DFT results

ErSCl (#59) by r2SCAN+rVV10 -> volume 25.7 Å³ per atom
C15 LaOs₂ by r²SCAN -> energy of formation -0.03 eV per atom
NaSrPd₂H₄ (#123) by r²SCAN -> volume 12.3 Å³ per atom
Li₃Pt₂Bi₂ (#122) by r2SCAN+rVV10 -> density 10.71 g/cm³, energy above competing phases -20 meV/atom, cohesive energy 3.70 eV/atom, states at Fermi level 0.41 per eV per atom
Hg₂BeSnS₄ (#121) by r²SCAN (remark: without LO-TO splitting) -> top optical phonon 485 cm⁻¹
CsSnSiH (#156) by HSE -> energy of formation -0.12 eV per atom
NaHfReH₆ (#216) by r2SCAN+rVV10 -> energy of formation -0.35 eV per atom
LiMgCuBe3 (P63mc) by r²SCAN -> volume 11.6 Å³ per atom
MoBeB (P-6m2) by r²SCAN -> energy of formation -0.41 eV per atom
CaIrIn₅ (#123) by GGA-PBE -> energy of formation -0.30 eV per atom
BeP2N4 (Fd-3m), temperature: 300, bands: hse06, carriers: electrons, doping: 19 by derived from HSE06 and from r2SCAN's bands fitted to HSE06's (with spin-orbit coupling) -> computed band gap with spin-orbit coupling 5.14 eV
LiMg₂TcN₄ (#62) by HSE -> computed least direct gap 3.08 eV
fergusonite YNbO4 (C2/c) by r²SCAN -> mean electron mass 1.86 electron masses
KBaOs₄P₄ (#65) by r²SCAN -> net moment 0.00 μB per atom
Y₂O₂S (#194) by HSE -> computed least direct gap 4.12 eV
Nb₂O₅ (#92) by r²SCAN -> density 4.51 g/cm³, energy above competing phases 6 meV/atom, cohesive energy 6.75 eV/atom [measured: Nb2O5 (phase not stated): density = 4.55 g/cm³, cohesive energy = 6.79 eV per atom]
Li₃PdH₃ (#123) by GGA-PBEsol -> density 3.37 g/cm³, states at Fermi level 0.06 per eV per atom
KCuTe (#194), gap: own, wavelength: 589, thickness: 500 by r2SCAN+rVV10 with independent particles and r2SCAN+rVV10's gap, at long wavelengths -> long-wave refractive index by independent particles 2.64, long-wave birefringence by independent particles 0.644
TiGeO₄ (#109), temperature: 300 by Boltzmann equation in PET-MAD, on a structure that the potential relaxed and DFT didn't -> mean lattice thermal conductivity at 300 K by the Boltzmann equation in a learned potential 8.65 W/(m K), lattice thermal conductivity in its best direction at 300 K by the Boltzmann equation in a learned potential 9.90 W/(m K), lattice thermal conductivity in its worst direction at 300 K by the Boltzmann equation in a learned potential 8.02 W/(m K), ratio of the best direction's lattice thermal conductivity to the worst's at 300 K by the Boltzmann equation in a learned potential 1.23, mean lattice thermal conductivity with one isotope of each element at 300 K by the Boltzmann equation in a learned potential 8.72 W/(m K), mean width of the phonons, as a share of their frequency, at 300 K by the Boltzmann equation in a learned potential 3.2 %
La₄N₂S₃ (#58) by r2SCAN+rVV10 -> volume 23.3 Å³ per atom
ZnInAsTe (Pmn21) by r2SCAN+rVV10 with independent particles and HSE06's gap, where absorption reaches 1 per μm -> photon energy at which absorption reaches 1 per μm 1.30 eV
BaCdTiSe₄ (#82) by HSE -> computed band gap 1.80 eV
PtCu₄Al₂ (#166) by r²SCAN -> density 9.35 g/cm³, energy above competing phases 55 meV/atom, cohesive energy 4.45 eV/atom, states at Fermi level 0.30 per eV per atom
RuZn₃ (#194) by isotropic Eliashberg theory in r2SCAN -> superconducting temperature by isotropic Eliashberg theory in r2SCAN 0.5 K